{"compound": "Cu2FeSnSe4", "space_group": "I-42m", "method": "AM05", "magnetic moment per atom [μB per atom]": 0.00}
{"compound": "TiBiSc2O6", "space_group": "R32", "method": "DFT (PBE)", "magnetic moment per atom [μB per atom]": 0.08}
{"compound": "Sn2Au3Co3", "space_group": "R3m", "system": "pressure: 4 GPa", "method": "DFT-LDA", "magnetic moment per atom [μB per atom]": 0.41}
{"compound": "FeAlNi2", "space_group": "P4/mmm", "method": "DFT (PBEsol)", "magnetic moment per atom [μB per atom]": 0.85}